First-principles data

1. SnGeSi2O8 (P2/m), ε_biax = -1.2% in the (001) plane: PBE distance from Ge to its farthest first-shell neighbor 1.948 Å, lattice strain Δd/d0 of the (001) planes 1.277 %